ZnMg2O3 [P-3m1, No. 164] by DFT (r2SCAN) → cell length a 2.992 angstrom, c-axis lattice parameter 7.306 angstrom